| formula | system | method | remark | Zr 3d5/2 BE (vs. E_vac of the adsorbate-free surface, one-point calibration to experiment) [eV] |
|---|---|---|---|---|
| hydroxylated m-ZrO2(-111) at a bridging OH coverage of 4.5 nm⁻² | surface Zr atom (bonded to 6 O, and to N of the adsorbate; 1.3 Å below the adsorbate-free surface's top heavy atom) beside intact adsorbed BuNH2, adsorbed at an areal density of 0.75/nm² | PBEsol ΔSCF on r2SCAN+rVV10 geometries | its lab check passed, but had no case like this; its calibration, in a metal, may not carry over; a bond of the surface opens; less sure for a transition metal in a compound | 185.96 |